Computed values

compound	space group	method	result
Ca2Ge2Sn	P4/mbm	r²SCAN	mean Bader atomic volume of calcium 14.6 Å^3; mean Bader atomic volume of tin 33.8 Å^3; mean Bader atomic volume of germanium 29.7 Å^3
AuBa3Si2	P2_1/c	r²SCAN	mean Bader atomic volume of barium 32.3 Å^3; mean Bader atomic volume of gold 36.3 Å^3; mean Bader atomic volume of silicon 32.8 Å^3
Ca2IrN2Ni	P4_2/mnm	r²SCAN	mean Bader atomic volume of calcium 12.5 Å^3; mean Bader atomic volume of nickel 16.7 Å^3; mean Bader atomic volume of iridium 25.9 Å^3; mean Bader atomic volume of nitrogen 12.9 Å^3
IrRu4Ti5	P4/mmm	r²SCAN	mean Bader atomic volume of titanium 9.0 Å^3; mean Bader atomic volume of ruthenium 19.6 Å^3; mean Bader atomic volume of iridium 21.1 Å^3
CoScZr	Cm	r²SCAN	mean Bader atomic volume of scandium 13.2 Å^3; mean Bader atomic volume of zirconium 21.1 Å^3; mean Bader atomic volume of cobalt 22.6 Å^3
PaPdSe3Tl	Cmcm	r²SCAN+rVV10	mean Bader atomic volume of thallium 28.5 Å^3; mean Bader atomic volume of palladium 19.5 Å^3; mean Bader atomic volume of protactinium 19.7 Å^3; mean Bader atomic volume of selenium 27.9 Å^3
ZnGa8Al2	P4/mmm	r²SCAN	mean Bader atomic volume of zinc 15.1 Å^3; mean Bader atomic volume of gallium 18.9 Å^3; mean Bader atomic volume of aluminum 14.1 Å^3
CaPt2Sn2	P2_1/m	r²SCAN	mean Bader atomic volume of calcium 14.9 Å^3; mean Bader atomic volume of platinum 27.3 Å^3; mean Bader atomic volume of tin 21.4 Å^3